Simulation summary

We ran r²SCAN on an Ag dopant on a Ga site in ordered Ga0.125Al0.875N in #8 (chemically ordered alloy) and found that its d_min(Ag–N), q = -1 is 2.13 Å, its off-center displacement of Ag (charge state -1) is 0.02 Å, its d_min(Ag–N), q = -2 is 2.22 Å and its off-center displacement of Ag (charge state -2) is 0.12 Å.